DFT results

Crystal, System, Theory, Remark, Result
BP (F-43m) with Cd on 3.12% of the B sites (1.3×10²¹ cm⁻³), "periodic array of neutral dopants, at the undoped r2SCAN lattice, no spin-orbit coupling", LAK on r2SCAN geometries, not checked against measurements; its carriers are neither clearly free nor bound, shift on doping of the lowest level into which the conduction band edge splits 0.061 eV; spectral weight of the lowest level into which the conduction band edge splits 84 %; shift on doping of the second-lowest level into which the conduction band edge splits 0.185 eV; spectral weight of the second-lowest level into which the conduction band edge splits 9 %
β-Ga2O3 (space group C2/m) doped with 3.2×10²¹ cm⁻³ Re (8.33% substitution on the Ga sublattice), "periodically repeated neutral dopants, site with 6 O neighbors, r2SCAN lattice constants of the pristine host, no SOC", LAK on r2SCAN geometries, "not checked against measurements; dopant states pin the Fermi level, so the carrier count is an estimate", shift on doping of the lowest level into which the conduction band edge splits (minority spin) 0.137 eV; spectral weight of the lowest level into which the conduction band edge splits (minority spin) 85 %; shift on doping of the second-lowest level into which the conduction band edge splits (minority spin) 0.567 eV; spectral weight of the second-lowest level into which the conduction band edge splits (minority spin) 11 %
AlAs (F-43m) with Te on 3.12% of the As sites (6.8×10²⁰ cm⁻³), "periodic array of neutral dopants, at the undoped r2SCAN lattice, no spin-orbit coupling", r2SCAN meta-GGA, not checked against measurements, shift on doping of the lowest level into which the conduction band edge splits -0.150 eV; spectral weight of the lowest level into which the conduction band edge splits 33 %; shift on doping of the second-lowest level into which the conduction band edge splits 0.000 eV; spectral weight of the second-lowest level into which the conduction band edge splits 67 %
MgZnO2 (Pmc21) with Sn on 12.5% of the Zn sites (2.6×10²¹ cm⁻³), "ordered alloy, periodic array of neutral dopants, at the undoped r2SCAN lattice, no spin-orbit coupling", TASK on r2SCAN geometries, not checked against measurements; the host is distorted throughout the cell; the conduction band edge is ill-defined, shift on doping of the lowest level into which the conduction band edge splits -2.567 eV; spectral weight of the lowest level into which the conduction band edge splits 33 %; shift on doping of the second-lowest level into which the conduction band edge splits 0.925 eV; spectral weight of the second-lowest level into which the conduction band edge splits 59 %